Simulation summary

Rb3AgHg2F9 (P-3m1)
functional: DFT-r2SCAN
magnetization M: 0.0 μB per atom

RbAl(NH2)4 (P4/n)
functional: r²SCAN+rVV10
stiffness coefficient c<sub>11</sub>: 39.1 GPa
stiffness coefficient c<sub>12</sub>: 15.9 GPa
stiffness coefficient c<sub>13</sub>: 9.2 GPa
stiffness coefficient c<sub>33</sub>: 31.5 GPa
stiffness coefficient c<sub>44</sub>: 11.5 GPa
stiffness coefficient c<sub>66</sub>: 20.1 GPa

Zr<sub>9</sub>W<sub>4</sub>Ni (P6<sub>3</sub>/mmc)
functional: DFT-r2SCAN
maximum ρλ over the transport axes: 28.5 ×10⁻¹⁶ Ω m²

Zr<sub>2</sub>PdAu<sub>3</sub>Al<sub>2</sub> (P3m1)
functional: DFT-r2SCAN
interband part of Im ε(ω) at a photon energy of 3 eV: 18
interband part of Im ε(ω) at a photon energy of 5 eV: 12

HoRh<sub>6</sub>Ge<sub>4</sub> (P-6m2)
functional: DFT-r2SCAN
V/N: 15 A^3/atom

Ra<sub>2</sub>H<sub>2</sub>S (P-3m1)
functional: r²SCAN+rVV10
zz component of the Ra electric-field-gradient tensor in its principal axis system: -2.78 ×10²¹ V/m²
EFG asymmetry (Ra): 0.00
zz component of the H electric-field-gradient tensor in its principal axis system: 0.00 ×10²¹ V/m²
zz component of the S electric-field-gradient tensor in its principal axis system: 0.104 ×10²¹ V/m²
EFG asymmetry (S): 0.00
magnitude of e²qQ/h at the S site: 0.175 MHz

Ti<sub>4</sub>NiSb<sub>2</sub> (I4/mcm)
functional: DFT-r2SCAN
magnitude of e²qQ/h at the Ni site: 6.01 MHz
frequency of the uppermost Ni NQR line: 3.00 MHz
zz component of the Sb electric-field-gradient tensor in its principal axis system: -3.81 ×10²¹ V/m²
EFG asymmetry (Sb): 0.43
magnitude of e²qQ/h at the Sb site: 50.0 MHz
frequency of the uppermost Sb NQR line: 14.5 MHz

Sc<sub>2</sub>RhGa (Fm-3m)
functional: DFT-r2SCAN
dip position in the reflection spectrum: 560 nm
reflectance at the dip minimum: 26 %

CaPu2Te4 (I-42d)
functional: r²SCAN+rVV10
saturation magnetic polarisation J<sub>s</sub>: 0.55 T

Zr2Rh2Al (Immm)
functional: DFT-r2SCAN
stiffness coefficient c<sub>44</sub>: 21.1 GPa
stiffness coefficient c<sub>55</sub>: 42.4 GPa
stiffness coefficient c<sub>66</sub>: 51.1 GPa

Ag<sub>5</sub>Br<sub>8</sub> (C2/m)
functional: DFT-HSE06
maximum absolute site-projected moment within Ag spheres: 0.27 μ_B
maximum absolute site-projected moment within Br spheres: 0.23 μ_B

TiNbO4 (C2/m)
functional: r²SCAN+U
magnitude of e²qQ/h at the Nb site: 21.2 MHz
frequency of the uppermost Nb NQR line: 3.29 MHz

L21 Ni<sub>2</sub>MnSi
functional: DFT-r2SCAN
formation energy per atom: -0.4 eV/atom

Ca<sub>4</sub>C<sub>3</sub>S (R3m)
functional: r²SCAN+rVV10
G-modulus: 20.0 GPa
Young's modulus E: 52.9 GPa
Poisson ratio (ν): 0.32
crystal density: 2.23 g/cm³
K: 49.8 GPa
universal elastic anisotropy index: 2.0

Tl<sub>3</sub>VF<sub>6</sub> (R-3m)
functional: r²SCAN+U
effective density of states for holes at room temperature: 2.9e+21 per cm³
spacing between the uppermost valence band and the next one of like spin: 0.00 eV
absolute energy difference between the majority- and minority-spin VBMs: 2.02 eV

CaWO<sub>4</sub> (I4<sub>1</sub>/amd)
functional: r²SCAN shifted to the HSE06 gap
refractive index perpendicular to the c axis at 589 nm: 1.86
real part of the refractive index for E ∥ c at 589 nm: 1.95
observed: CaWO4 (scheelite, I41/a): refractive index 1.92 (at 589 nm, in the basal plane, natural mineral), refractive index 1.936 (at 589 nm, along c)

Y6Mg23Ga (Fm-3m)
functional: DFT-r2SCAN
interband part of Im ε(ω) at a photon energy of 0.5 eV: 114
interband part of Im ε(ω) at a photon energy of 0.75 eV: 75
interband part of Im ε(ω) at a photon energy of 1 eV: 55
interband part of Im ε(ω) at a photon energy of 1.25 eV: 34
interband part of Im ε(ω) at a photon energy of 1.5 eV: 21
interband part of Im ε(ω) at a photon energy of 2 eV: 22

Sr2Ag4Zn3Al (P-4m2)
functional: DFT-r2SCAN
CIE L*: 91
colour parameter a*: 0.00
CIELAB b* (+ yellow, − blue): 4
C* value in CIELAB color space: 4

Rb2KCuF6 (I4/m)
functional: DFT-r2SCAN
magnitude of e²qQ/h at the K site: 0.096 MHz
frequency of the uppermost K NQR line: 0.048 MHz
zz component of the Cu electric-field-gradient tensor in its principal axis system: 0.084 ×10²¹ V/m²
EFG asymmetry (Cu): 0.01
magnitude of e²qQ/h at the Cu site: 0.448 MHz
frequency of the uppermost Cu NQR line: 0.224 MHz

CaRuSb<sub>2</sub> (P4/nmm)
functional: DFT-r2SCAN
d<sub>NN</sub>(Ru–Sb): 2.59 Å
minimum Sb–Sb interatomic distance: 3.09 Å
d<sub>NN</sub>(Ca–Sb): 3.29 Å

chalcopyrite-type ZnSnP<sub>2</sub>
functional: DFT-r2SCAN
electron eff. mass (ab plane): 0.11 m₀
electron effective mass along the c axis: 0.12 m₀

MgVRu<sub>2</sub> (P4/mmm)
functional: DFT-r2SCAN
Fermi-level density of states: 0.62 per eV per atom

MoO<sub>3</sub> (Pc)
functional: r²SCAN+rVV10 shifted to the HSE06 gap
refractive index for 589 nm light polarised at an angle of 4° to the a-axis: 2.30
refractive index at 589 nm for light polarized nearly perpendicular to the ab plane: 2.62
refractive index along the b axis at 589 nm: 2.72
observed: MoO3 (Pnma): refractive index 2.3

BaYPt (P4/nmm)
functional: DFT-r2SCAN
unscreened intraband plasma energy: 3.09 eV
lowest unscreened intraband plasma energy over electric-field directions: 2.98 eV
energy of the lowest plasmon mode: 4.69 eV
optical transparency window width ΔE above the plasmon: 0.00 eV
LSPR quality factor −ε′/ε″ (λ = 633 nm): 0.18
solar absorptivity of the opaque material: 50 %